A15 Cr<sub>3</sub>Ge, ε = -3% along [110], all other strain components zero by PET-OMAD-S (machine-learned potential) => energy difference ΔE with respect to the unstrained lattice 14.28 meV atom⁻¹, uniaxial stress (+ tensile, − compressive) -13.69 GPa